{"formula": "ordered In0.75Al0.25P (11-20) surface", "sg": "P3m1, no. 156", "case": "4.1 Å film", "xc": "RPBE", "remark": "doubtful: it includes the strain energy of another functional's geometry", "surface energy γ [J/m^2]": 0.42}
{"formula": "monoclinic GaTe", "sg": "C2/m, no. 12", "case": "2D slab, 1 layer", "xc": "HSE06@PBE", "ionization energy [eV]": 5.26, "observed": "GaTe (C2/m): ionisation energy = 4.95 eV"}
{"formula": "wurtzite MgO", "sg": "P63mc", "case": "neutral Cu interstitial, 48-atom cell, O-rich", "xc": "GGA-PBEsol", "remark": "doubtful: it includes the strain energy of another functional's geometry", "formation energy [eV]": 5.07}
{"formula": "Sn6Ge2SSe5Te2", "sg": "Pm, no. 6", "xc": "optB88-vdW", "atomic volume [Å³/atom]": 29.8}
{"formula": "Sn4S7Se", "sg": "Pm", "case": "Bi substituting for Sn (site 4 of 4), 1 in 8", "xc": "r²SCAN+D3(BJ)", "lattice parameter a [Å]": 6.415, "cell length b [Å]": 3.712, "length of lattice vector c [Å]": 11.96, "average distance from the dopant site to its 6 nearest neighbors [Å]": 2.719, "ΔV/V (per-atom volumes) [%]": 1.368}
{"formula": "NiSi", "sg": "Pmmn", "case": "(110) surface, 4.4 Å film", "xc": "GGA-PBEsol", "mean nearest-neighbor separation [Å]": 2.317, "separation of the film's two opposite outermost atomic planes [Å]": 2.188, "minimum interatomic distance [Å]": 2.317}
{"formula": "Cd8TeSe6S", "sg": "F-43m, no. 216", "xc": "Stillinger-Weber (force field)", "aggregate shear-wave velocity V_S [km s⁻¹]": 2.311, "Θ_D (elastic) [K]": 251.7}
{"formula": "ScGe2SbTe5", "sg": "P3m1, no. 156", "case": "Tl_Ge (site 1 of 2), 25% Tl", "xc": "GGA-PBEsol", "theoretical HOMO-LUMO gap [eV]": 0.000}
{"formula": "vacancy-ordered double perovskite PtRb2Cl6", "case": "neutral v_Cl, 36-atom cell", "xc": "GGA-PBEsol", "mean outward relaxation of the nearest neighbours around the defect [Å]": -0.027, "greatest distance moved by any host atom [Å]": 0.157}
{"formula": "Li3As", "sg": "Fm-3m, no. 225", "case": "neutral v_Li (next to 4 As and 4 Li), 64-atom cell, Li-rich", "xc": "PW91", "remark": "doubtful: it includes the strain energy of another functional's geometry", "formation energy [eV]": 0.73}
{"formula": "NbOBrI", "sg": "C2", "case": "sheet, 2 layers", "xc": "PBE+D3(BJ)", "mean nearest-neighbor separation [Å]": 2.286, "z_max − z_min of the atomic positions [Å]": 11.81, "average spacing between adjacent layers [Å]": 7.217}
{"formula": "ordered Sn0.25Ge0.75 (11-20) surface", "sg": "R3m, no. 160", "case": "4.2 Å film, hydrogen-capped", "xc": "r²SCAN+rVV10", "CBM depth below vacuum [eV]": 3.09}